Calculated properties

When paraelectric SbSI [Pnma, no. 62] is calculated with r²SCAN+rVV10, the electron density of states mass is 1.3 m_e, the effective density of conduction states at 300 K is 3.7e+19 per cm³, the distance to the next conduction band is 0.00 eV, the hole mass is 0.99 m_e, the hole density of states mass is 4.8 m_e and the effective density of valence states at 300 K is 2.7e+20 per cm³. We ran r²SCAN+rVV10 on Rb2Ba3US6 [C2/m, no. 12] and found that its electron density of states mass is 6.7 m_e, its effective density of conduction states at 300 K is 4.3e+20 per cm³, its distance to the next conduction band of its spin is 0.04 eV, its hole mass is 20 m_e, its hole density of states mass is 11 m_e and its effective density of valence states at 300 K is 8.6e+20 per cm³.